Computed values

Task: estimate the r²SCAN result for LiHoMgWN4 (space group I-4, no. 82).
Answer: electronic permittivity 5.35, lowest optical vibration at Γ 123 cm⁻¹, highest vibration at Γ, with the longitudinal shift 912 cm⁻¹ and mean frequency of the polar vibrations 246 cm⁻¹

Q: What does r²SCAN+U give for Cu2FeAlO4 (space group Pmn2_1, no. 31)?
A: The density is 4.95 g/cm³ and the energy above competing phases is 158 meV/atom.

Task: estimate the AMSET without the carriers' screening of phonons (r²SCAN's bands fitted to HSE06's, with spin-orbit coupling) result for CuGaSi2As4 (space group I-42m) (temperature: 600, bands: hse06, carriers: holes, doping: 19).
Answer: Seebeck coefficient with 10¹⁹ holes per cm³ at 600 K by AMSET 356 μV/K, peak power factor with holes at 600 K by AMSET 62.9 μW/(cm K²), peak power factor with holes at 600 K by AMSET along the best axis 65.4 μW/(cm K²), ratio of the best axis's peak power factor with holes at 600 K by AMSET to the worst axis's at that doping 1.1 and peak figure of merit with holes at 600 K for an assumed lattice 1.57

Q: What does r²SCAN give for K4Na3LiSi8 (space group P2_1/c, no. 14)?
A: The bulk modulus is 19 GPa.

Task: estimate the r²SCAN result for Hf4V3C3Cl7F (space group P3m1).
Answer: largest atomic moment 2.38 μB and lead of parallel spins over the best other order -109 meV per magnetic atom

Q: What does r²SCAN, from the optical spectrum give for SrAl3 (space group R-3m)?
A: The plasma energy of the free electrons is 3.99 eV.

Task: estimate the r²SCAN result for NaCa3Bi2N4 (space group Pmmm, no. 47).
Answer: density 4.29 g/cm³, energy above competing phases 124 meV/atom, cohesive energy 3.67 eV/atom and states at Fermi level 0.31 per eV per atom

Q: What does AMSET without the carriers' screening of phonons (r²SCAN's bands fitted to HSE06's, with spin-orbit coupling) give for PtSbAs (space group P2_13, no. 198) (temperature: 900, bands: hse06, carriers: holes, doping: 19)?
A: The rate at which polar phonons scatter holes in the pure crystal at 900 K is 20.9 per ps and the Seebeck coefficient with 10¹⁹ holes per cm³ at 900 K by AMSET is 128 μV/K.